{"formula": "Hf3Ti4C2N5", "sg": "R3m", "case": "Zr substituting for Hf (site 2 of 3), 16.7% Zr", "xc": "MS1", "density of states N(E) averaged over approximately EF ± 0.4 eV [states/eV per atom]": 0.322}
{"formula": "Hf₂Zr₂VN₅", "sg": "R-3m", "case": "boron atom occupying a nitrogen lattice site (B_N) (next to 3 Hf and 3 Zr), 1 out of 20", "xc": "r2SCAN meta-GGA", "remark": "doubtful", "energy of substitution [eV]": 0.97}
{"formula": "Sn2Ge2Si3C", "sg": "Pm", "xc": "SevenNet-l3i5 (machine-learned potential)", "transverse wave speed cT in a polycrystalline solid [km/s]": 2.325, "Debye temperature derived from elastic moduli [K]": 277.4}
{"formula": "LiLaGe₂", "sg": "Pnma", "case": "silicon atom occupying a germanium lattice site (Si_Ge) (4-fold site), 1 out of 16", "xc": "HSE06 hybrid DFT", "energy of substitution [eV]": 0.22}
{"formula": "scandium orthoniobate (ScNbO₄)", "sg": "C2/m", "case": "(100)-oriented surface, film 12.3 angstroms in thickness", "xc": "MACE-MPA-0 (machine-learned potential)", "surface energy per unit area [J/m²]": 0.97}
{"formula": "MgZnSe2", "sg": "Cm", "xc": "r2SCAN meta-GGA", "a-axis lattice constant [angstrom]": 21.45, "b [angstrom]": 4.099, "c [angstrom]": 6.685}
{"formula": "ordered SrMg₀.₅Zn₀.₅", "case": "(110) film, thickness ~8 Å, Ga replacing the outermost Mg atoms", "xc": "DFT (PBEsol)", "calculated electronic band gap [eV]": 0.00}
{"formula": "Fr₃IrF₆", "sg": "Fm-3m", "case": "(110)-oriented surface, film 10.2 angstroms in thickness", "xc": "DFT (PBEsol)", "electron affinity (EA) [eV]": 2.04}
{"formula": "USbBi", "sg": "P4/nmm", "xc": "PBEsol+SOC", "density of states N(E) averaged over approximately EF ± 0.4 eV [states/eV per atom]": 1.703, "maximum site-projected spin moment [Bohr magnetons]": 1.622, "max. abs. orbital moment on a single atom [Bohr magnetons]": 2.819}
{"formula": "Y₆FeSn₂", "sg": "P-62m", "case": "(10-10)-oriented surface, film 20.9 angstroms in thickness", "xc": "DFT (PBEsol)", "net magnetization [μB per atom]": 0.03}
{"formula": "gamma-nickel", "case": "(111)-oriented surface, film 18.0 angstroms in thickness", "experiment": "Ni (Fm-3m): mean surface energy = 2.28 J/m²", "xc": "r2SCAN meta-GGA", "remark": "doubtful: it includes the strain energy of another functional's geometry", "surface energy per unit area [J/m²]": 2.12}
{"formula": "Au12Ge", "sg": "Im-3", "xc": "r2SCAN meta-GGA", "V/N [Å³ per atom]": 17.9}
{"formula": "HfTiGe", "sg": "P4/nmm", "case": "neutral Ti-on-Hf antisite, 24-atom cell", "xc": "AM05", "density of states N(E) averaged over approximately EF ± 0.4 eV [states/eV per atom]": 0.803}
{"formula": "HfAuIn", "sg": "P-6m2", "case": "Ag substituting for Au, 1 in 12", "xc": "HISS", "remark": "doubtful", "density of states N(E) averaged over approximately EF ± 0.4 eV [states/eV per atom]": 0.349}
{"formula": "CdHg₄Zn₃S₈", "sg": "P3m1", "case": "neutral vacant mercury site (Va_Hg) (site 3 of 4), simulation box of 48 atoms", "xc": "EV93", "remark": "doubtful: the moment doesn't fit the electron count, so bands are partly filled on this k-mesh", "total spin moment ms of the cell [Bohr magnetons]": 1.5, "maximum site-projected spin moment [Bohr magnetons]": 0.142}
{"formula": "Ta₃WMo₄", "sg": "P4/mmm", "xc": "DFT (PBEsol)", "density of states N(E) averaged over approximately EF ± 0.4 eV [states/eV per atom]": 0.557}
{"formula": "MgCd₂Zn₂O₅", "sg": "I-4m2", "case": "copper atom occupying a zinc lattice site (Cu_Zn), 1 out of 10", "xc": "DFT (PBEsol)", "total spin moment ms of the cell [Bohr magnetons]": 1.074, "maximum site-projected spin moment [Bohr magnetons]": 0.587}
{"formula": "Y₃Pd₈Au", "sg": "Cm", "case": "copper atom occupying a palladium lattice site (Cu_Pd) (site 4 of 4), 1 out of 24", "xc": "DFT (PBEsol)", "remark": "doubtful: the cells may differ in a second way, such as a distortion that only some of them made, so their differences needn't come from the stated change", "density of states N(E) averaged over approximately EF ± 0.4 eV [states/eV per atom]": 0.477}
{"formula": "Y₂HfP₃", "sg": "I4/mmm", "case": "(001)-oriented surface, film 16.3 angstroms in thickness", "xc": "r2SCAN meta-GGA", "density of states N(E) averaged over approximately EF ± 0.2 eV [states/eV per atom]": 0.282}
{"formula": "Zr₂WMoS₈", "sg": "Pmm2", "case": "neutral fluorine at an interstitial site (Fᵢ), 24 atoms per supercell, pure elements as reference", "xc": "r2SCAN+SOC", "remark": "doubtful: it includes the strain energy of another functional's geometry", "E_f [eV]": -1.52}
{"formula": "ZrRuIrAl", "sg": "F-43m", "xc": "DFT (PBEsol)", "VRH shear modulus G [GPa]": 110.8, "Hill Young's modulus EH [GPa]": 285.3, "elastic stiffness coefficient c11 [GPa]": 375.9, "elastic stiffness coefficient c12 [GPa]": 148.0, "elastic stiffness coefficient c44 [GPa]": 108.7, "Poisson's ratio (Hill)": 0.288}
{"formula": "MgCo₆P₄", "sg": "P-6m2", "case": "carbon atom occupying a phosphorus lattice site (C_P) (9-fold site), 1 out of 12", "xc": "r2SCAN meta-GGA", "energy of substitution [eV]": 3.06}
{"formula": "Cs₂PbF₂Cl₂", "sg": "I4/mmm", "case": "(100)-oriented surface, film 9.7 angstroms in thickness", "xc": "N12-SX", "remark": "doubtful: it includes the strain energy of another functional's geometry", "surface energy per unit area [J/m²]": 0.17}
{"formula": "Co₁₁Pd₃", "sg": "P3m1", "xc": "TM", "remark": "doubtful: it includes the strain energy of another functional's geometry", "heat of formation [eV atom⁻¹]": 0.07}